Computed values

According to PET-OMat-S (machine-learned potential), ScGeSbTe4 (P2) has a ΔEf of -0.4 eV/atom.
According to MS2, NiAuCu2In2 (P-6m2) (remark: doubtful: it includes the strain energy of another functional's geometry) has a ΔEf of 0.0 eV/atom.